1. Pd2YCa [Fm-3m]: r2SCAN hyperbolic bandwidth 0.00 eV, C* (CIE L*C*h) 18, lightness index L* 79, a* (+ red, − green) 4, CIELAB yellow-blue coordinate b* 18, smallest principal value of ħω_p 5.79 eV